First-principles data

delta-hafnium nitride was studied in DFT (PBE), where its mean density of states in a window of roughly ±0.2 eV centred on E<sub>F</sub> equals 0.299 states/eV per atom. Within GW (G0W0 from PBE), cubic potassium bismuthide is found to have a calculated energy gap of 0.77 eV. Cu<sub>2</sub>ZrP<sub>2</sub> in #164 (+1.6% isotropic strain within the (0001) plane) was studied in MACE-MPA-0 (machine-learned potential), where its atomic volume equals 15.9 A^3/atom. Sc<sub>2</sub>In<sub>2</sub>GaN<sub>5</sub> in #8 ([100], [010] shear strain component = +1.5%) was studied in DFT (r2SCAN), where its mean nearest-neighbour (NN) spacing equals 2.198 Å, its minimum first-shell distance around Sc equals 2.190 Å and its largest Sc–ligand distance in the first coordination shell equals 2.350 Å.